Computed values

When SbTe2 (space group No. 164) is calculated with r²SCAN+D4, the exfoliation energy is 20.56 meV Å⁻².
When the (201) surface of Y-Rh-Ga compound YRhGa (space group No. 62) is calculated with r²SCAN, the E_vac − EF is 3.57 eV.
When the titanium tin boride Ti3SnB (space group No. 221) is calculated with r²SCAN, the atomic volume is 15.9 A^3/atom.
We ran r²SCAN on the (100) surface of Cu2GeSeS2 (space group Cmc21) and found that its IP is 4.97 eV.
When rock-salt CaSe (space group Fm-3m) is calculated with r²SCAN+rVV10, the atomic volume is 25.8 A^3/atom.
When As16FeSb16Sn16Zn15 (space group No. 1) is calculated with r²SCAN+rVV10, the modulus of rigidity is 30 GPa and the E-modulus is 77 GPa.
We ran r²SCAN on the (010) surface of strontium praseodymium scandium oxide SrPrScO4 (space group No. 19) and found that its γ_surf is 1.09 J m⁻².
We ran GGA-PBEsol on CaAg2Al3 (space group P6/mmm) and found that its formation energy per atom is -0.31 eV/atom.
When the cadmium beryllium selenide CdBeSe2 (space group No. 33) is calculated with r²SCAN+rVV10, the theoretical density is 5.28 g/cm3, the decomposition energy ΔEd (compound minus competing phases) is 20 meV atom⁻¹ and the cohesive energy is 3.47 eV/atom.
When the iridium germanide Ir4Ge5 (space group No. 116) is calculated with HSE, the calculated energy band gap is 0.44 eV.
We ran r²SCAN+rVV10 on the titanium niobium selenide TiNbSe5 (space group No. 2) and found that its theoretical density is 5.69 g/cm3, its decomposition energy ΔEd (compound minus competing phases) is 29 meV atom⁻¹, its cohesive energy is 4.59 eV/atom and its Fermi-level density of states is 0.13 per eV per atom.
We ran r²SCAN on Hf2C (space group R-3m) (no spin) and found that its formation energy per atom is -0.74 eV/atom.
When the sodium gallium telluride NaGaTe2 (space group No. 140) is calculated with DD-r²SCANH with spin-orbit coupling, the calculated energy band gap is 0.95 eV.
When the tantalum nickel germanide TaNiGe (space group No. 62) is calculated with GGA-PBEsol, the net spin moment is 0.00 μB/atom.
When the (001) surface of CaIrGe2 (space group Immm) is calculated with r²SCAN, the γ_surf is 0.99 J m⁻².
When Li12PtPa3Se16 (space group C2) is calculated with r²SCAN, the formation energy per atom is -1.34 eV/atom.